First-principles data

## 2L MoSSe (SeMoS–SMoSe, AbA BcB stacking), compressed along the stacking direction at 4 GPa, stacking written bottom first, anions in caps
rev-vdW-DF2 with spin-orbit coupling results
remark: not checked against measurements
K-point splitting of the top two valence bands: 135 meV
mean on-site electrostatic potential of the top layer with respect to that of the bottom layer: -123.7 mV